Simulation summary

- alpha-V2O5 (Pmmn), Zn substituting for V, 1 in 8: DFT (PBEsol) (remark: doubtful: the moment doesn't fit the electron count, so bands are partly filled on this k-mesh) net spin moment of the cell 2.354 μB, largest spin moment on one atom 1.287 μB